Compound; Symmetry; Method; Remark; Formation energy [eV/atom]; expt.
HfN₃NbW; Imm2; PET-MAD-S 1.6 (machine-learned potential); -; -1.0; -
CaTaTe₃; P6₃/mmc; PBEsol; -; -0.5; -
HfSi₄W₂Zr; Pm; PET-OMat-S (machine-learned potential); -; -0.4; -
Ge2SSe; P1; PET-OMat-S (machine-learned potential); doubtful: it includes the strain energy of another functional's geometry; -0.2; -
perovskite CaCsF₃; -; PET-MAD-S 1.6 (machine-learned potential); -; -3.8; -
MoSi₈Ti₄Zr₃; Pmm2; PBE; -; -0.5; -
MnP-type IrSi; Pnma; PBE; -; -0.7; formation enthalpy -134 kJ/mol (298 K)
LiO₃P; R3m; SevenNet-l3i5+D3(BJ) (machine-learned potential); -; -2.0; LiO3P (monoclinic, P2/c): formation enthalpy -1254.8 kJ/mol (298 K)